Calculated properties

ZrSnS2Se2 [Cm] / LDA / computed E_gap: 0.00 eV
BaPtGaSnGe [Amm2], superlattice period 2 + 2 / r2SCAN / N(E) within ~0.4 eV of E_F: 0.343 states/eV per atom